With r2SCAN+rVV10, we obtain for YS2Cl2 in P-1 a mean Bader basin volume (Y) of 13.8 Å³, a mean Bader basin volume (S) of 27.8 Å³ and a mean Bader basin volume (Cl) of 32.5 Å³. With r2SCAN meta-GGA, we obtain for ScMgPdAu in F-43m a mean Bader basin volume (Sc) of 10.6 Å³, a mean Bader basin volume (Mg) of 5.8 Å³, a mean Bader basin volume (Pd) of 25.2 Å³ and a mean Bader basin volume (Au) of 28.8 Å³. With r2SCAN meta-GGA, we obtain for AlZr2 in Cmcm a mean Bader basin volume (Zr) of 19.4 Å³ and a mean Bader basin volume (Al) of 23.2 Å³. With r2SCAN+U, we obtain for NpCsF4 in Pnma a mean Bader basin volume (Cs) of 31.9 Å³, a mean Bader basin volume (Np) of 18.0 Å³ and a mean Bader basin volume (F) of 14.2 Å³.